DFT results

formula, space group, system, observed, functional, workfunction [eV]
Heusler Cu2HfAl, Fm-3m, (221) surface, -, DFT-r2SCAN, 3.9
Ge1 Mn1 Pd1, "P-62m, No. 189", (10-11) slab, -, DFT-r2SCAN, 4.4
Ca3 Hg1, "Pnma, No. 62", (110) slab, -, DFT-r2SCAN, 3.0
Bi1 O2 Pr2, "I4/mmm, No. 139", (103) slab, -, DFT-r2SCAN, 3.5
Al2 Au2 Sr1, "I4/mmm, No. 139", (105) slab, -, DFT-r2SCAN, 3.3
Fe2 Hf1 Si2, "Pbcm, No. 57", (011) slab, -, DFT-r2SCAN, 4.3
Pb3 Y5, "P6_3/mcm, No. 193", (0001) slab, -, DFT-r2SCAN, 2.7
Y2Ni3Si5, Ibam, "(101) surface, no spin", -, DFT-r2SCAN, 4.1
Fe1 Mo3 Ta4, "Pmmm, No. 47", (112) slab, -, DFT-r2SCAN, 4.7
As2 Cu1 Th1, "P4/nmm, No. 129", (102) slab, -, DFT-r2SCAN, 3.4
Hf2ZnN, Cmcm, (010) surface, -, DFT-r2SCAN, 4.7
Nb2 V1, "I4/mmm, No. 139", (105) slab, -, DFT-r2SCAN, 4.0
B2 CaCd, "Pm-3m, No. 221", (111) slab, -, DFT-r2SCAN, 2.9
cubic perovskite BaMoO3, Pm-3m, (211) surface, -, DFT-r2SCAN, 3.3
Y3ZrN4, Cmmm, (201) surface, -, DFT-r2SCAN, 1.8
Fe3 Sc2 Si1, "P6_3/mmc, No. 194", (10-12) slab, -, DFT-r2SCAN, 3.3
Al1 Ge1 La3, "Fmmm, No. 69", (111) slab, -, DFT-r2SCAN, 2.9
N2 Ta1 Y1, "Pnma, No. 62", (112) slab, -, DFT-r2SCAN, 3.6
Cu4Al, P213, (210) surface, -, DFT-r2SCAN, 4.5
V, Im-3m, (310) surface, "V (bcc, Im-3m): work function 4.3 eV (photoelectric emission)", DFT-r2SCAN, 3.9
Er2 Mg1 Si2, "P4/mbm, No. 127", (310) slab, -, DFT-r2SCAN, 3.7
BaMg5Tl2, Immm, (121) surface, -, DFT-r2SCAN, 3.6
Al1 Li2 Pt1, "F-43m, No. 216", (110) slab, -, DFT-r2SCAN, 3.9
D03-ordered Fe3Al, -, (210) slab, -, DFT-r2SCAN, 4.3